| formula | symmetry | functional | site magnetic moment (max.) [μ_B] | magnetization [T] | abs(P(EF)) [%] |
|---|---|---|---|---|---|
| Ti3Mn4AlH | #47 | r2SCAN | 3.21 | 0.78 | 26 |